r²SCAN+rVV10 on rescaled r²SCAN geometries run on orthorhombic IrSi (Pnma, orthorhombic), carbon trapped by the silicon vacancy, C coordinated by 4 Ir (remark: not checked against measurements) finished: vacancy trapping energy of interstitial carbon neglecting zero-point energy (positive when trapping is favorable) = 1.98 eV, vacancy trap binding energy for the carbon interstitial (attraction positive, r2SCAN ZPVE included) = 2.00 eV
RPBE on rescaled r²SCAN geometries run on orthorhombic TiSi (Pnma, orthorhombic), carbon trapped by the titanium vacancy, C adjacent to 2 Si and 3 Ti (remark: not checked against measurements) finished: vacancy trapping energy of interstitial carbon neglecting zero-point energy (positive when trapping is favorable) = 0.43 eV, vacancy trap binding energy for the carbon interstitial (attraction positive, r2SCAN ZPVE included) = 0.43 eV
RPBE on rescaled r²SCAN geometries run on trigonal Al3Ni2 (P-3m1, trigonal), carbon trapped by the aluminum vacancy, most stable Al vacancy site, C with 4 Ni and 1 Al neighbors (remark: not checked against measurements) finished: vacancy trapping energy of interstitial carbon neglecting zero-point energy (positive when trapping is favorable) = 1.20 eV, vacancy trap binding energy for the carbon interstitial (attraction positive, r2SCAN ZPVE included) = 1.25 eV
RPBE on rescaled r²SCAN geometries run on CoSi (P213), C trapped at a vacancy of Co, C next to 2 Co and 4 Si (remark: not checked against measurements) finished: vacancy trapping energy of interstitial carbon neglecting zero-point energy (positive when trapping is favorable) = 0.61 eV, vacancy trap binding energy for the carbon interstitial (attraction positive, r2SCAN ZPVE included) = 0.64 eV